Simulation summary

With DFT (r2SCAN), we obtain for hexagonal Ti2ZnN (titanium zinc nitride) (#194) (+3.38% shear strain between [0001] and [11-20]) a density of states within about 0.2 eV of the Fermi energy of 0.498 states/eV per atom, a strain energy of 4.151 meV/atom and a shear stress of 2.975 GPa. With DFT (r2SCAN), we obtain for SrCuZnAs2 (F222) (I-4m2 order) a unit-cell edge length a of 5.673 Å, a length of lattice vector b of 5.681 Å, a unit cell dimension c of 12.72 Å, a ρ of 5.936 g/cc and an average nearest-neighbor distance of 2.663 Å.